DFT results

Ag (metallic silver)
functional: DFT-PBEsol
phonon-limited resistivity at 300 K: 1.6 μΩ cm
lab value: resistivity 1.63 μΩ cm (bulk)

TaW2 [P-3m1]
functional: DFT-PBEsol
phonon-limited resistivity at 300 K: 3.9 μΩ cm

rock-salt YAs [Fm-3m]
functional: DFT-PBEsol
phonon-limited resistivity at 300 K: 20.2 μΩ cm

WMoCGe [P3m1]
functional: DFT (r2SCAN)
phonon-limited resistivity at 300 K: 24.0 μΩ cm